First-principles data

At the HSEsol level, triclinic MgZn₅SeTe₅ [P1, no. 1] shows a computed largest eigenvalue gap in the neighborhood of the Fermi level of 2.023 eV and a computed HOMO-LUMO energy gap ΔE_HL of 2.023 eV.

At the WC level, Sr substituting for Ba in Ba2InTaO6 [Fm-3m] (1 in 8) (remark: doubtful: it includes the strain energy of another functional's geometry) shows an energy of substitution of 0.29 eV.

At the r2SCAN meta-GGA level, cubic Nb₆PtAl [Pm3̄, no. 200] shows a density of states N(E) averaged over approximately E_F ± 0.4 eV of 1.135 states/eV per atom.

According to rMGGAC, a neutral Nb-site vacancy in tetragonal NbSiSe [P4/nmm, no. 129] (simulation box of 48 atoms) has a density of states N(E) averaged over approximately E_F ± 0.4 eV of 0.331 states/eV per atom.

According to HSE06 hybrid DFT, tetragonal V₄Al₅ [I4/mmm, no. 139] has a mean atomic volume of 14.1 A^3/atom.

According to r2SCAN meta-GGA, the (101̄0) surface of hexagonal ScZnIn [P6̄2m, no. 189] (13.1 Å thick layer) has an electron work function of 3.99 eV.

At the r2SCAN meta-GGA level, a neutral Pd-site vacancy (site 2 of 5) in tetragonal TiPd₁₄Sn [P4/mmm, no. 123] (simulation box of 32 atoms) shows a density of states N(E) averaged over approximately E_F ± 0.4 eV of 0.958 states/eV per atom.

At the r2SCAN meta-GGA level, Cl substituting for S (site 3 of 3) in Cd3S2Te [Fdd2] (1 in 8) shows an energy of substitution of 0.76 eV.

At the TASK level, neutral O in an interstitial position in monoclinic Hf₄SSeTe₆ [Pm, no. 6] (simulation box of 24 atoms) shows a computed largest eigenvalue gap in the neighborhood of the Fermi level of 0.371 eV and a computed HOMO-LUMO energy gap ΔE_HL of 0.371 eV.

At the HSE06 hybrid DFT level, Pt2AuGa2 [P4/mbm] (remark: doubtful: it includes the strain energy of another functional's geometry) shows a formation energy from the elements of -0.61 eV per atom.

According to PBEsol+DMFT, MnRhNiGa [F-43m] has a largest long-lived d-shell local moment in the paramagnetic state of 3.736 Bohr magnetons and a maximum short-time (τ = 0) d-shell moment of 3.867 Bohr magnetons.

According to MACE-MPA-0 (machine-learned potential), a Bi substitutional on Si (site 3 of 6) in monoclinic ordered Sn₀.₃Ge₀.₁Si₀.₆ [Cm, no. 8] (1 of 18 replaced) has an energy of substitution of 0.50 eV.